Calculated properties

NiSr2BaS2O2 in #1 by GAM (remark: doubtful: it includes the strain energy of another functional's geometry) -> mixing energy relative to BaSr2NiO4 and BaSr2NiS4 in the C2/c structure 41.70 meV per atom